compound  symmetry  system  functional  remark  result
otherwise chlorine-terminated Si(001)-2×1 surface  -  reaction Si3H8(g) → Si2H5* + SiH3* (dissociative adsorption) at the two atoms of one dimer (bare Si and bare Si), 2.36 nm² cell  r2SCAN+rVV10  -  Si-Si distance at the transition state (a bond that the reaction forms, shorter of two) 2.84 Å; Si-Si distance at the transition state (a bond that the reaction forms, longer of two) 3.20 Å; Si-Si distance at the transition state (a bond that the reaction breaks) 2.48 Å
splitting of a free BiCl2 molecule into neutral BiCl and Cl fragments  -  -  ωB97M-V//ωB97X-D3(BJ)  not checked against measurements  bond dissociation energy at 0 K 2.76 eV
oxygen vacancy (V_O) in the vicinity of the HfO2/Si(001) interface  -  0.3 Å into the amorphous HfO2 from interface 1, the upper (001) face of Si against HfO2, at a site bonded to 1 Hf + 2 Si, Fermi level at the VBM of Si, against O2 molecules  r2SCAN  one site in one model; the defect moves or rebonds away from this site; a nearby site is lower; not checked against measurements  formation energy (charge 0) 5.24 eV
complex of Mo(SiH3)Br3 with SiH3Br resulting from gas-phase silyl group transfer between MoBr4 and Si2H6  -  triplet  ωB97X-D3(BJ)  -  Si-Br distance (bond that the reaction forms) 2.24 Å; Si-Br Mayer bond order (bond that the reaction forms) 1.01
an isolated pair of neutral Na and Sr atoms  -  lowest electronic state found, positive if the Sr end is positive  scalar-relativistic r2SCAN  -  dipole moment (1.8 Å apart) 1.70 D; dipole moment (2 Å apart) 1.17 D; dipole moment (2.2 Å apart) 0.80 D; dipole moment (2.4 Å apart) 0.56 D; dipole moment (2.6 Å apart) 0.13 D; dipole moment (2.8 Å apart) -0.10 D
α-quartz SiO2(0001) with 9.7 geminal silanols per nm²  -  C atom (in C3H10N, which has no bond to the surface; bonded to 2 H, N and C) of reacted HNEtMe (turned into C3H10N (with H from the slab, with no bond to the surface)), coverage 0.70 per nm²  HSE06 ΔSCF on r2SCAN+rVV10 geometries  its lab check passed, but had no case like this; other products may be lower  core-level C 1s binding energy (from the vacuum level of the adsorbate-free surface, calibrated to one measured line) 292.57 eV
a free-standing (011) film of 8 cation layers cut from polar orthorhombic (Pca21) Hf0.5Zr0.5O2  -  polar axis c, Hf and Zr in alternate planes, with 1 H2O taken up on each face and 1 × (H⁺ taken off on the positive face and H⁺ added on the negative face) per 37 Å² cell  r2SCAN+rVV10  not checked against measurements; sensitive to the arrangement of H; the k-mesh can miss a band edge  electron affinity (from the bulk band edge, polarization's positive face) 2.82 eV; electron affinity (from the bulk band edge, polarization's negative face) 2.56 eV
amorphous 1:1:4 indium-gallium-zinc oxide  -  O atom (bonded to 1 Ga and 2 Zn; 3.87 Å from the defect) at an O vacancy (charge +2; the missing O was bonded to 4 Zn; nearest metals Zn at 2.0 Å, Zn at 2.1 Å, Zn at 2.2 Å, Zn at 2.8 Å and Zn at 3.3 Å)  HSE06 on r2SCAN geometries  such values missed their lab check; a learned potential made the glass  quadrupole coupling C_Q of ¹⁷O 4.20 MHz
HfO2  Pca21  Ta on Hf's site, net spin 0 μB at charge +1 and 1 μB at charge 0  HISS  this method missed its lab check  transition level above valence band (+1/0) 5.17 eV; transition level below conduction band (+1/0) 1.80 eV
transition state of the gas-phase reaction Hf(MeCp)2(CH3)2 + HOSiH2OSiH2OH → Hf(OSiH2OSiH2OH)(MeCp)(CH3)2 + MeCpH  -  singlet path, step 2 of 2; path: direct proton transfer from the second OH; second reactant: a molecular model of a pair of neighbouring silanols; surface modeled: silica; MeCpH: 1-methylcyclopentadiene  ωB97X-D3(BJ)  -  Hf-O distance (bond that the reaction forms) 2.21 Å; Hf-O Mayer bond order (bond that the reaction forms) 0.51; H-C distance (bond that the reaction forms) 1.10 Å; H-C Mayer bond order (bond that the reaction forms) 0.91; H-O distance (bond that the reaction forms) 1.18 Å; H-O Mayer bond order (bond that the reaction forms) 0.48
NiAl (nickel monoaluminide)  Pm-3m  [011]-oriented step edge on the aluminum-terminated (100) face, unreconstructed, one layer high, from the vicinal (2 -1 1) surface with terraces 4.0 Å wide, lowest-energy edge termination in PBEsol at midway chemical potentials, whose least coordinated atom is Al with 6 neighbours, stoichiometric, for the Al atom with 10 neighbours within 2.98 Å  PBEsol  -  outward displacement from the bulk site (normal to the vicinal surface) 0.06 Å; mean change in its bond lengths from the bulk 1.7 %
Ge:P (Fd-3m, [P] = 6.8×10²⁰ cm⁻³, 1.56% of Ge sites)  -  periodic array of neutral dopants, at the undoped r2SCAN lattice, no spin-orbit coupling, conduction band edge taken at L  LAK on r2SCAN geometries  not checked against measurements; the sampled k-points may miss some valleys  Fermi level above the conduction band edge (undoped host with as many electrons in jellium) 0.374 eV